First-principles data

Within GGA-PBE, BaMo4P4 [Cmmm] is found to have a crystallographic density Dx of 6.12 g/cm3, an energy relative to competing phases of 213 meV per atom, an E_coh per atom of 5.05 eV/atom and a density of states at the Fermi level of 0.72 per eV per atom.
GdPdSb2 [No. 129] was studied in r²SCAN, where its maximum local moment m_max equals 7.11 μ_B, its net magnetization equals 0.00 T, its magnitude of the spin polarization at the Fermi level equals 0.0 % and its energy by which FM order is favored over the best competing order equals -10 meV per magnetic atom.
fluorite-type PbF2 was studied in derived from HSE06, and from the study of self-trapping (r²SCAN, with the carrier's self-interaction removed), where its computed band-gap energy reduced by the depth of the small hole polaron level equals 2.73 eV.
Within r²SCAN+rVV10, Tl2MgO2Cl4 [C2/m] is found to have a computed minimum direct band gap of 2.13 eV.